Crystal; Space group; System; Method; Result
(001)-oriented GaAl2PAs2 surface; Immm, No. 71; 17.0 Å thick film; optB88-vdW; work function 4.73 eV
BaLa3TeS3; Imma, No. 74; -; SevenNet-l3i5 (machine-learned potential); bulk modulus 65 GPa
LaCoIn5; P4/mmm; neutral In-on-Co antisite, 28-atom cell; DFT (LDA); density of states within about 0.4 eV of the Fermi level 0.481 states/eV per atom
Cd3Hg2Se2Te3; Cm, No. 8; -; hybrid DFT (HSE06); shortest distance between two atoms 2.661 Å